Calculated properties

Compound; Symmetry; Method; Result
rhombohedral ordered RaSe₀.₅S₀.₅; R-3m, no. 166; r2SCAN+rVV10; "first-neighbor distance r(Ra–S) 3.31 Å; first-neighbor distance r(Ra–Se) 3.38 Å"
monoclinic Sc₆NbAl₃; P2₁/m, no. 11; r2SCAN; "first-neighbor distance r(Sc–Nb) 2.86 Å; first-neighbor distance r(Sc–Al) 2.90 Å; nearest-neighbour Sc–Sc distance 3.02 Å"
TcRu; P-6m2; r2SCAN; first-neighbor distance r(Tc–Ru) 2.67 Å
rhombohedral Cu₃ZnGe; R-3m, no. 166; r2SCAN; "first-neighbor distance r(Cu–Ge) 2.46 Å; first-neighbor distance r(Cu–Zn) 2.54 Å"
trigonal EuRe₂O₈; P-3m1, no. 164; r2SCAN+rVV10; "first-neighbor distance r(Re–O) 1.71 Å; first-neighbor distance r(Eu–O) 2.41 Å"
rhombohedral K₄CdF₆; R-3c, no. 167; r2SCAN; "first-neighbor distance r(Cd–F) 2.23 Å; first-neighbor distance r(K–F) 2.61 Å"
tetragonal LaCoIrSn₂; P4/nmm, no. 129; r2SCAN; "first-neighbor distance r(Co–Sn) 2.51 Å; first-neighbor distance r(Ir–Sn) 2.65 Å; first-neighbor distance r(La–Sn) 3.38 Å"
tetragonal Li₄Am(BO₃)₂; P4₂/mnm, no. 136; r2SCAN; "first-neighbor distance r(B–O) 1.38 Å; first-neighbor distance r(Li–O) 1.94 Å; first-neighbor distance r(Am–O) 2.49 Å"
tetragonal VFeRhPd; P4mm, no. 99; r2SCAN; "first-neighbor distance r(Fe–Rh) 2.58 Å; first-neighbor distance r(V–Rh) 2.65 Å; first-neighbor distance r(Fe–Pd) 2.67 Å"
hexagonal Nb₄CuGaC₂; P-6m2, no. 187; r2SCAN; "first-neighbor distance r(Nb–C) 2.17 Å; first-neighbor distance r(Nb–Cu) 2.72 Å; first-neighbor distance r(Nb–Ga) 2.83 Å"
Cu3MoTe4; P-43m; r2SCAN+rVV10; "first-neighbor distance r(Cu–Te) 2.57 Å; first-neighbor distance r(Mo–Te) 2.62 Å"
Mg2VRh3; Cmmm; r2SCAN; "first-neighbor distance r(V–Rh) 2.55 Å; first-neighbor distance r(Mg–Rh) 2.61 Å"